Computed values

Within r²SCAN+rVV10, Ba₂Cu₃AgSb₄ in P4̄m2 is found to have a ρλ along the worst axis of 57.9 ×10⁻¹⁶ Ω m².

Within r²SCAN, ScZr₄P₅ in I4/mmm is found to have a ρλ along the worst axis of 15.0 ×10⁻¹⁶ Ω m².